Computed values

## ZrCu<sub>9</sub>In<sub>2</sub> (R-3m, no. 166), V<sub>In</sub><sup>×</sup> center, 36-atom cell
r2SCAN+SOC results
density of states within about 0.4 eV of the Fermi level: 0.439 states/eV per atom

## y-yttrium pyrosilicate, Cr<sub>Si</sub> center (site 2 of 2), 1 in 8
PBEsol results
substitution energy: 3.66 eV

## L12-ordered CrPt<sub>3</sub>
AM05 results
net magnetic moment: 0.67 μB per atom
measured: saturation moment per atom 0.545 μB (Cu3Au type, 0 K, ordered state)

## europium(II) hydride (EuH<sub>2</sub>) (Pnma, no. 62), (010)-oriented surface, 5.4 Å film
HSE06 results
largest spin moment on one atom: 6.727 μB